{"formula": "HfZrTiN3", "sg": "P3m1", "xc": "r2SCAN meta-GGA", "density of states within about 0.2 eV of the Fermi level [states/eV per atom]": 0.343}